{"compound": "CaCuAu4Zn2", "space_group": "R-3m, No. 166", "method": "DFT-r2SCAN", "intensity reflection coefficient at 450 nm [%]": 64, "intensity reflection coefficient at 550 nm [%]": 74, "intensity reflection coefficient at 633 nm [%]": 78, "intensity reflection coefficient at 650 nm [%]": 79}
{"compound": "ScTi2NiCu2Al3", "space_group": "Amm2, No. 38", "method": "DFT-r2SCAN", "intensity reflection coefficient at 450 nm [%]": 49, "intensity reflection coefficient at 550 nm [%]": 54, "intensity reflection coefficient at 633 nm [%]": 56, "intensity reflection coefficient at 650 nm [%]": 56}
{"compound": "Pd4Zn2InSn", "space_group": "P4/mmm, No. 123", "method": "DFT-r2SCAN", "intensity reflection coefficient at 450 nm [%]": 35, "intensity reflection coefficient at 550 nm [%]": 42, "intensity reflection coefficient at 633 nm [%]": 75, "intensity reflection coefficient at 650 nm [%]": 80}
{"compound": "BaMgAgZn2", "space_group": "Imm2, No. 44", "method": "DFT-r2SCAN", "intensity reflection coefficient at 450 nm [%]": 63, "intensity reflection coefficient at 550 nm [%]": 57, "intensity reflection coefficient at 633 nm [%]": 74, "intensity reflection coefficient at 650 nm [%]": 75}
{"compound": "MgNi2Ir", "space_group": "Cmmm, No. 65", "method": "DFT-r2SCAN", "intensity reflection coefficient at 450 nm [%]": 57, "intensity reflection coefficient at 550 nm [%]": 62, "intensity reflection coefficient at 633 nm [%]": 65, "intensity reflection coefficient at 650 nm [%]": 66}
{"compound": "Ti3PtN", "space_group": "Pm-3m, No. 221", "method": "DFT-r2SCAN", "intensity reflection coefficient at 450 nm [%]": 44, "intensity reflection coefficient at 550 nm [%]": 53, "intensity reflection coefficient at 633 nm [%]": 56, "intensity reflection coefficient at 650 nm [%]": 55}
{"compound": "Ba2Au2Sb", "space_group": "C2/m, No. 12", "method": "r2SCAN+rVV10", "intensity reflection coefficient at 450 nm [%]": 41, "intensity reflection coefficient at 550 nm [%]": 40, "intensity reflection coefficient at 633 nm [%]": 39, "intensity reflection coefficient at 650 nm [%]": 40}
{"compound": "Y2ReB6", "space_group": "Pbam", "method": "DFT-r2SCAN", "intensity reflection coefficient at 450 nm [%]": 42, "intensity reflection coefficient at 550 nm [%]": 41, "intensity reflection coefficient at 633 nm [%]": 39, "intensity reflection coefficient at 650 nm [%]": 39}
{"compound": "Ti2NiAs2", "space_group": "P6_3/mmc, No. 194", "method": "DFT-r2SCAN", "intensity reflection coefficient at 450 nm [%]": 43, "intensity reflection coefficient at 550 nm [%]": 52, "intensity reflection coefficient at 633 nm [%]": 49, "intensity reflection coefficient at 650 nm [%]": 49}
{"compound": "Ti4CuN2", "space_group": "Cmcm, No. 63", "method": "DFT-r2SCAN", "intensity reflection coefficient at 450 nm [%]": 46, "intensity reflection coefficient at 550 nm [%]": 51, "intensity reflection coefficient at 633 nm [%]": 54, "intensity reflection coefficient at 650 nm [%]": 54}
{"compound": "BaLa4Se5", "space_group": "C2/m, No. 12", "method": "r2SCAN+rVV10", "intensity reflection coefficient at 450 nm [%]": 9, "intensity reflection coefficient at 550 nm [%]": 22, "intensity reflection coefficient at 633 nm [%]": 19, "intensity reflection coefficient at 650 nm [%]": 21}
{"compound": "CuSbSe3", "space_group": "Cmc2_1, No. 36", "method": "r2SCAN+rVV10", "intensity reflection coefficient at 450 nm [%]": 31, "intensity reflection coefficient at 550 nm [%]": 25, "intensity reflection coefficient at 633 nm [%]": 36, "intensity reflection coefficient at 650 nm [%]": 38}
{"compound": "NpMn2", "space_group": "Fd-3m, No. 227", "method": "DFT-r2SCAN", "intensity reflection coefficient at 450 nm [%]": 53, "intensity reflection coefficient at 550 nm [%]": 62, "intensity reflection coefficient at 633 nm [%]": 72, "intensity reflection coefficient at 650 nm [%]": 71}
{"compound": "Tb4Sb3", "space_group": "I-43d, No. 220", "method": "r2SCAN+rVV10", "intensity reflection coefficient at 450 nm [%]": 39, "intensity reflection coefficient at 550 nm [%]": 35, "intensity reflection coefficient at 633 nm [%]": 40, "intensity reflection coefficient at 650 nm [%]": 40}
{"compound": "LaPt2In2", "space_group": "I4/mmm", "method": "DFT-r2SCAN", "intensity reflection coefficient at 450 nm [%]": 45, "intensity reflection coefficient at 550 nm [%]": 36, "intensity reflection coefficient at 633 nm [%]": 50, "intensity reflection coefficient at 650 nm [%]": 52}
{"compound": "VSiTe", "space_group": "P4/nmm, No. 129", "method": "r2SCAN+rVV10", "intensity reflection coefficient at 450 nm [%]": 42, "intensity reflection coefficient at 550 nm [%]": 44, "intensity reflection coefficient at 633 nm [%]": 45, "intensity reflection coefficient at 650 nm [%]": 46}
{"compound": "SrLaAg2", "space_group": "Fm-3m, No. 225", "method": "DFT-r2SCAN", "intensity reflection coefficient at 450 nm [%]": 48, "intensity reflection coefficient at 550 nm [%]": 34, "intensity reflection coefficient at 633 nm [%]": 44, "intensity reflection coefficient at 650 nm [%]": 40}
{"compound": "Pt7Sn3", "space_group": "C2/m, No. 12", "method": "DFT-r2SCAN", "intensity reflection coefficient at 450 nm [%]": 56, "intensity reflection coefficient at 550 nm [%]": 60, "intensity reflection coefficient at 633 nm [%]": 62, "intensity reflection coefficient at 650 nm [%]": 62}
{"compound": "YNiIn", "space_group": "Pnma, No. 62", "method": "DFT-r2SCAN", "intensity reflection coefficient at 450 nm [%]": 52, "intensity reflection coefficient at 550 nm [%]": 55, "intensity reflection coefficient at 633 nm [%]": 58, "intensity reflection coefficient at 650 nm [%]": 58}
{"compound": "Nb4InB2S", "space_group": "P-6m2, No. 187", "method": "DFT-r2SCAN", "intensity reflection coefficient at 450 nm [%]": 49, "intensity reflection coefficient at 550 nm [%]": 47, "intensity reflection coefficient at 633 nm [%]": 48, "intensity reflection coefficient at 650 nm [%]": 48}
{"compound": "Ca6TaO8", "space_group": "Fm-3m, No. 225", "method": "DFT-r2SCAN", "intensity reflection coefficient at 450 nm [%]": 8, "intensity reflection coefficient at 550 nm [%]": 5, "intensity reflection coefficient at 633 nm [%]": 3, "intensity reflection coefficient at 650 nm [%]": 2}
{"compound": "Y2Rh4Pt2B", "space_group": "I4/mmm, No. 139", "method": "DFT-r2SCAN", "intensity reflection coefficient at 450 nm [%]": 55, "intensity reflection coefficient at 550 nm [%]": 56, "intensity reflection coefficient at 633 nm [%]": 51, "intensity reflection coefficient at 650 nm [%]": 50}
{"compound": "Ti2IrSe6", "space_group": "C2/m, No. 12", "method": "r2SCAN+rVV10", "intensity reflection coefficient at 450 nm [%]": 36, "intensity reflection coefficient at 550 nm [%]": 39, "intensity reflection coefficient at 633 nm [%]": 35, "intensity reflection coefficient at 650 nm [%]": 34}
{"compound": "CaY2SnN", "space_group": "P4/mmm, No. 123", "method": "DFT-r2SCAN", "intensity reflection coefficient at 450 nm [%]": 37, "intensity reflection coefficient at 550 nm [%]": 34, "intensity reflection coefficient at 633 nm [%]": 35, "intensity reflection coefficient at 650 nm [%]": 35}